Simulation summary

the 180° domain wall on (010) in polar orthorhombic (Pca21) ZrO2, with the tetragonal pattern kept and the polar layers shifted by half a cell, at -2% biaxial strain across the polar axis | r2SCAN+rVV10 (remark: not checked against measurements) | calculated band gap (of a single domain, on the supercell's k-mesh) 4.38 eV | calculated band gap (with the walls, on the supercell's k-mesh) 4.33 eV | valence band edge relative to the single-domain value 0.07 eV | conduction band edge energy referenced to the single-domain conduction band edge 0.02 eV